DFT results

| crystal | symmetry | case | method | calculated energy gap [eV] |
|---|---|---|---|---|
| AgAu8 | I4/mmm | [110] axis strained uniaxially by +0.5% | HISS | 0.00 |